cubic Ga₂LiRu (Fm3̄m) by RPBE (remark: not checked against measurements) => electron-phonon coupling constant λ 0.705, transport electron-phonon coupling constant λ_tr 0.739, logarithmic average phonon energy ω_log 10.4 meV
fcc copper by PBEsol (remark: not checked against measurements) => electron-phonon coupling constant λ 0.119, transport electron-phonon coupling constant λ_tr 0.123, logarithmic average phonon energy ω_log 19.0 meV [observed: electron–phonon coupling constant 0.08 (femtosecond pump-probe reflectivity)]
orthorhombic Ni₃Sb (Pmmn), with lattice parameters ordered a < b by r2SCAN (remark: not checked against measurements) => electron-phonon coupling constant λ 0.227, transport electron-phonon coupling constant λ_tr (along a) 0.267, transport electron-phonon coupling constant λ_tr (along b) 0.243, transport electron-phonon coupling constant λ_tr (along c) 0.258, logarithmic average phonon energy ω_log 16.3 meV
hexagonal tungsten carbide (P6̄m2) by r2SCAN (remark: not checked against measurements) => electron-phonon coupling constant λ 0.157, transport electron-phonon coupling constant λ_tr (along a) 0.167, transport electron-phonon coupling constant λ_tr (along c) 0.158, logarithmic average phonon energy ω_log 42.7 meV
tetragonal Ge₂Ni₂Y (I4/mmm) by r²SCAN+SOC (remark: not checked against measurements) => electron-phonon coupling constant λ 0.448, transport electron-phonon coupling constant λ_tr (along a) 0.537, transport electron-phonon coupling constant λ_tr (along c) 0.418, logarithmic average phonon energy ω_log 12.8 meV
fcc gold by PBEsol (remark: not checked against measurements) => electron-phonon coupling constant λ 0.165, transport electron-phonon coupling constant λ_tr 0.165, logarithmic average phonon energy ω_log 9.35 meV [observed: electron–phonon coupling constant 0.13 (femtosecond pump-probe reflectivity)]
tetragonal dicopper antimonide (P4/nmm) by r2SCAN (remark: not checked against measurements) => electron-phonon coupling constant λ 0.315, transport electron-phonon coupling constant λ_tr (along a) 0.361, transport electron-phonon coupling constant λ_tr (along c) 0.308, logarithmic average phonon energy ω_log 11.4 meV
orthorhombic IrZr (Cmcm) by PBEsol (remark: not checked against measurements) => electron-phonon coupling constant λ 0.209, transport electron-phonon coupling constant λ_tr (along a) 0.229, transport electron-phonon coupling constant λ_tr (along b) 0.227, transport electron-phonon coupling constant λ_tr (along c) 0.199, logarithmic average phonon energy ω_log 11.8 meV